| Compound | System | Functional | Remark | Formation energy relative to the unstrained crystal at -1.5% hydrostatic volume strain, charge -1, Fermi energy at the valence band edge [meV] | Formation energy relative to the unstrained crystal at +1.5% hydrostatic volume strain, charge -1, Fermi energy at the valence band edge [meV] | Formation energy at -2% (001) biaxial strain relative to the unstrained crystal, charge state -1, Fermi level at the valence band maximum [meV] | Formation energy at +2% (001) biaxial strain relative to the unstrained crystal, charge state -1, Fermi level at the valence band maximum [meV] | Change in defect formation energy at -1% strain under uniaxial stress along [100], charge state -1, Fermi level at the VBM [meV] | Change in defect formation energy at +1% strain under uniaxial stress along [100], charge state -1, Fermi level at the VBM [meV] |
|---|---|---|---|---|---|---|---|---|---|
| monoclinic zirconium oxide | C_O–F_O complex, in its lowest form at each charge | DFT-HSE06 | not checked against measurements | 140 | -110 | 312 | -246 | 94 | -89 |